At the TASK level, O interstitial in the interfacial region of amorphous Al2O3 on the (-201) surface of β-Ga2O3 (3.1 Å into the amorphous Al2O3 from interface 1, bonded to 2 Al + 1 O at charge +2, bonded to 3 Al at charge -2) (remark: one site in one model; its depth differs with its charge; the same calculation in HSE06 missed its lab check) shows a charge transition level (CTL) +1/0 with the β-Ga2O3 VBM set to zero of 1.41 eV.